Simulation summary

Task: estimate the vdW-DF2 result for MgTiCo6C2 (P4/mmm) (-2% axial strain in the [100] direction) (remark: doubtful: the average over energy may be far from the value at the Fermi level itself, and can even change the other way).
Answer: DOS near E_F (about ±0.2 eV) 0.435 states/eV per atom